First-principles data

[r2SCAN meta-GGA] cubic SiC (space group F4̄3m), B substituting for C at the Si core of the Lomer edge dislocation, Burgers vector 1/2⟨110⟩, line along ⟨110⟩, glide plane (001), core structure: 5/7 ring, one defect per 12.3 Å of line (remark: not checked against measurements; the crystal between the cell's cores is strongly sheared): Fermi level above the bulk VBM at which the defect at the core changes between charge states 0 and -1 = 0.75 eV, bulk defect level (+1/0) above Ev = 0.03 eV, bulk defect level (0/-1) above Ev = 0.42 eV
[r²SCAN+rVV10] amorphous GeSe2, reaction Se-Se + CH3OH → Se-OCH3 + H-Se of one molecule with one Se-Se bond, at one 2.36 Å bond picked for a low transition state, with the attacked Se bonded to 1 Ge and 1 Se, and the leaving Se to 1 Se and 1 Ge at an angle of 101° to the bond (remark: not checked against measurements; a learned potential made the glass): E(pre-reaction complex) − E(empty glass) − E(free molecule) = -0.39 eV
[optB88-vdW//rev-vdW-DF2] the reaction Ir(acac)(CO)2* → Ir(acac)(CO)* + CO* on Ir(211) precovered with 5.5 H per nm², 1.82 nm² cell, acac: acetylacetonate (remark: the same calculation in rev-vdW-DF2 missed its lab check on clean surfaces' barriers; an adsorbed state may be short-lived): Ea from the adsorbed reactant = 0.00 eV
[TASK] V_O with 2 La on 2 neighbouring Hf sites near the m-HfO₂(001)/a-SiO₂ interface, 0.2 Å into the monoclinic HfO2 from interface 1 (remark: one site in one model; shallow levels aren't counted; the defect moves or rebonds away from this site): stable charge state with the Fermi level at the VBM of monoclinic HfO₂ = 0.00 e, equilibrium charge state q for EF at the monoclinic HfO₂ CBM = -2 e
[harmonic transition-state theory on r²SCAN+rVV10//rev-vdW-DF2] elementary step TaF₅* → TaF₄* + F* on the Al termination of Al₃Ta(110) at 17.9 nm⁻² Ta precoverage, 1.4 nm² cell (remark: the same calculation in rev-vdW-DF2 missed its lab check on clean surfaces' barriers; an adsorbed state may be short-lived; it may split as it lands; may be too fast, as any rise to the separated fragments isn't counted): log10 of the forward rate constant in s⁻¹ at 200 °C = 10.2, log10 of the forward rate constant in s⁻¹ at 300 °C = 10.6, log10 of the forward rate constant in s⁻¹ at 400 °C = 10.9
[DFT (PBEsol)] diffusion of the pair of substitutional Co and a vacancy on Ni sites along the (110) twin boundary in MnP-type NiSi (remark: not checked against measurements): migration activation energy Ea,m parallel to [001] = 2.23 eV, migration activation energy Ea,m parallel to [11̄0] = 2.23 eV, lowest-direction migration energy relative to bulk = -0.45 eV, migration barrier in the easiest direction minus the bulk's, plus the segregation energy = -0.84 eV
[HSE06 hybrid DFT] zinc-blende GaP (space group F4̄3m), Cd_{Ga}-Zn_{Ga} complex, in its lowest form at each charge (remark: not checked against measurements): (0/-1) charge transition level above the VBM at -1.5% hydrostatic volume change = 0.066 eV, (0/-1) charge transition level above the VBM at +1.5% hydrostatic volume change = 0.058 eV, ε(0/-1) − E_VBM at -2% (001) biaxial strain, lowest-energy orientation = 0.057 eV, Fermi level above EV at which the stable charge state changes between 0 and -1, for the lowest-energy defect orientation at -1% strain under uniaxial stress along [110] = 0.054 eV, Fermi level above EV at which the stable charge state changes between 0 and -1, for the lowest-energy defect orientation at +1% strain under uniaxial stress along [110] = 0.047 eV
[r2SCAN meta-GGA] amorphous Ga-Zn-O with Ga:Zn = 2:1, Ga atom (bonded to 4 O; 3.65 Å from the defect) at an O vacancy holding two H (charge 0; as two H on metals; the missing O was bonded to 2 Ga and 2 Zn; nearest metals Ga at 2.2 Å, Ga at 2.4 Å, Zn at 2.5 Å, Zn at 2.6 Å and Ga at 3.6 Å) (remark: not checked against measurements; a learned potential made the glass; with the core hole its sign may differ): Ga 1s XPS binding energy shift (initial-state approximation) referenced to the mean of all Ga sites in the defect-free film = 0.12 eV, initial-state ΔBE(Ga 1s) vs. the same atom without the defect = 0.11 eV
[LC-ωPBE-D3(BJ)/SMD//B3LYP-D4] HF attack on a Zn(OH)(H₂O)₂-SeH cluster representing ZnSe with Zn–Se bond rupture in aqueous medium, 3 further explicit waters, etchant at 1 mol/L, a path on which the metal first binds the new group (remark: this method missed its lab check; includes the metal's uptake of water; the metal may hold too few waters): Gibbs energy change ΔG for forming the prereaction complex from the separated reactants at 25 °C = -33.9 kJ/mol, Gibbs free energy of the first transition state (Zn-F bond formation) relative to the separated reactants at 25 °C = -5.0 kJ/mol, relative Gibbs energy ΔG of the intermediate (bond uncleaved, incoming non-water group bound to the metal, 25 °C, separated reactants as zero) = -37.2 kJ/mol, Gibbs free energy of TS2 (Zn–Se bond cleavage) relative to the separated reactants at 25 °C = 23.4 kJ/mol, free energy of the product complex with respect to the isolated reactants at 25 °C = 8.8 kJ/mol
[r²SCAN+rVV10] GeSe glass, reaction Ge-Se + HCl → Ge-Cl + H-Se of one molecule with one Ge-Se bond, at one 2.4 Å bond picked as typical, with the attacked Ge bonded to 2 Se and 2 Ge, and the leaving Se to 2 Ge at an angle of 96° to the bond (remark: not checked against measurements; a learned potential made the glass): E(pre-reaction complex) − E(empty glass) − E(free molecule) = 0.05 eV
[r²SCAN+rVV10] F substituting for O at the 180° domain wall on (213̄0) in wurtzite ZnO, an IDB* with a kink every 2½ cells, whose step moves those kinks, charge +1, one defect per 89 Å² of wall (remark: not checked against measurements): barrier to domain-wall motion in the defect-free reference, same wall area = 0.491 eV
[RPBE at r²SCAN's lattice] wurtzite GaN (space group P6₃mc), F_{N}-Ge_{Ga} complex, charge +1, Cs symmetry: ⟨d(F–Ga)⟩ over 3 Ga neighbors of the defect F = 2.045 Å
[r²SCAN+rVV10//rev-vdW-DF2] Cp/Ti₅Si₃(0001) (Si/Ti-terminated), 1.44 nm² cell (remark: not checked against measurements; the surface itself rearranges; a forced packing, past saturation; run without spin, with rev-vdW-DF2's change with spin added): average formation energy per adsorbed species at 4.9 per square nanometre, relative to CH₄ and H₂ in the gas phase = 6.11 eV
[DD-PBE0 on HSE06 geometries] zinc-blende InP (space group F-43m), B on In's site next to interstitial H, charge 0, spin 1/2, about C3v symmetry, nucleus: In with 4 P at 2.55 to 2.58 Å, 6.67 Å from the atom with the most spin, mean of 3 alike (remark: this charge is never the stable one; the isotropic part lacks core polarization): Fermi contact hyperfine parameter a of ¹¹⁵In = 69.6 MHz, axial component of the ¹¹⁵In hyperfine tensor, (A∥ − a_iso)/2 = 3.96 MHz
[PBEsol on HSE06 geometries] C-type Y₂O₃, Ti_{Y} defect, charge 0, spin 1/2, on the Y site with 6 O at a mean 2.28 Å, about S6 symmetry, nucleus: Ti with 6 O at 2.14 to 2.16 Å, part of the defect and with the most spin (remark: transition-metal guests' couplings missed their lab check; the orbital term is left out, and may be large): ⁴⁷Ti anisotropic hyperfine coupling b (A∥ = a + 2b) = -14.4 MHz
[rev-vdW-DF2] free-standing 2H-MoS₂ monolayer with an adsorbed Ta atom (remark: the same atoms are lower as another defect; not checked against measurements): binding energy of the free neutral atom to the sheet (positive if bound) = 3.44 eV
[r²SCAN ΔSCF on r²SCAN+rVV10 geometries] bare Pt(111), O atom (in C3NiO3; bonded to C; O-C 1.16 Å; one of 2 alike) of the adsorbed product of the step Ni(CO)4 → Ni(CO)3* + CO*, coverage 0.94 per nm² (remark: its lab check passed, but had no case like this; the program warned about the relaxation's electronic state; the product may have lower forms): O 1s BE (vs. EF, one-point calibration to experiment) = 531.40 eV
[LDA on r²SCAN+rVV10 geometries] slab model of the monoclinic HfO₂ (1̄11) surface (P21/c, free-standing, 6 cation layers), bare, doped with 1 Mg for Hf and 1 O vacancy per 44 Å² cell, dopants in the second cation layer (remark: not checked against measurements; includes a move of the O vacancy to the surface): Mg doping energy relative to NaCl-structure MgO as reactant and monoclinic HfO₂ as product = 1.361 eV per Mg, doping-induced change in the vacuum level difference (dopant-side surface minus opposite surface) = -0.70 eV
[harmonic transition-state theory on optB88-vdW//rev-vdW-DF2] the reaction Ni(tmeda)Cl2* + Al(CH3)2* → Ni(tmeda)Cl* + Al(CH3)2Cl* on Al-terminated NiAl(100), tmeda: tetramethylethylenediamine (remark: the same calculation in rev-vdW-DF2 missed its lab check on barriers; the barrier may be far too high, as the path may not begin at the reactant's lowest pose; only an estimate, as no saddle converged): 200 °C forward rate constant per site at unit coverages, log10(k/s⁻¹) = 4.0, 300 °C forward rate constant per site at unit coverages, log10(k/s⁻¹) = 5.6, 400 °C forward rate constant per site at unit coverages, log10(k/s⁻¹) = 6.7, base-10 logarithm of the per-site reverse rate constant in s⁻¹ at 300 °C and unit coverages = 4.5
[r²SCAN+rVV10//rev-vdW-DF2] SiHCl₃* scission to SiHCl₂* + Cl* on Si-terminated Mo₃Si (110) precovered by 8.9 Cl nm⁻², 1.35 nm² cell (remark: the same calculation in rev-vdW-DF2 missed its lab check on clean surfaces' barriers; the saddle has no imaginary mode on a rigid slab; the surface itself rearranges; the layer rearranges into a higher form than its reference, and a lower one may exist; DFT didn't follow the whole path; the saddle is mainly another motion than the bond's breaking; it binds differently on the clean surface; the clean surface's value is doubtful): ETS(covered) − ETS(clean), both relative to the gas phase = 3.65 eV
[r²SCAN+rVV10] (2×1) Si(001) with H termination everywhere else, gain peak (mostly the symmetric Si-H stretch of SiH3 bonded to Si) in the infrared difference spectrum (after less before, reacting groups only, field normal to the surface, 20 cm-1 line width) of the step SiH3CH3(g) → SiH3* + CH3* (at the two atoms of one dimer (bare Si and bare Si)), 2.4 nm² cell (remark: not checked against measurements; the product may have lower forms): IR band strength gained per cell, quoted for a single line with the same peak height = 30 km/mol
[harmonic transition-state theory on optB88-vdW//rev-vdW-DF2] reaction RhO(Cp)* → Rh(Cp)* + O* on Rh(100) (remark: the same calculation in rev-vdW-DF2 missed its lab check on barriers; the barrier may be far too high, as the path may not begin at the reactant's lowest pose): base-10 logarithm of the per-site reverse rate constant in s⁻¹ at 300 °C and unit coverages = 6.0
[r²SCAN molecular dynamics] Cl/W(110) with 7.1 Cl per nm² added to the bare surface, one impact of a neutral 25 eV Ar atom, incident along the normal, aimed at a point 0.1 Å from the highest atom, which is Cl, on a line that passes 0.08 Å from Cl 1.9 Å above the top and 1.30 Å from W 0.1 Å below the top, slab at 0 K (remark: not checked against measurements; one trajectory, not a mean): post-relaxation number of broken bonds between the remaining slab atoms = 7, number of bonds formed in the slab between the remaining atoms after relaxation = 3
[r²SCAN on r²SCAN+rVV10 geometries] bare Cu(111) surface, C atom (bonded to N and 3 C) of intact adsorbed tBuNH2, coverage 1.14 per nm²: Bader effective charge of carbon in the ground state = 0.38 e